Calculations on CaZrSiO5 (C2/c) with r²SCAN with spin–orbit coupling yield an energy separation of the spin-split valence bands of 0.00 meV, a valence-band linear Rashba/Dresselhaus spin-splitting coefficient of 0.00 eV Å, a spin-splitting energy ΔE (CB) of 0.00 meV and a conduction-band spin-splitting coefficient α of 0.00 eV Å.
Calculations on ammonium fluoride-I with r²SCAN+rVV10 yield a formation energy per atom of -0.95 eV per atom. In experiments on NH4F (P63mc), the formation enthalpy is -0.8066 eV/atom (solid, 298 K).
Calculations on Bi3SnO7 (C222_1) with r²SCAN shifted to the HSE06 gap yield a RI at 589 nm (along a) of 1.72, a refractive index along the b axis at 589 nm of 2.39 and a refractive index nc at 589 nm of 2.40.
Calculations on Ni4Cu5 (I4/mmm) with r2SCAN meta-GGA yield a Ni–Ni nearest-neighbor distance of 2.39 Å, a minimum Ni–Cu interatomic distance of 2.48 Å and a Cu–Cu nearest-neighbor distance of 2.49 Å.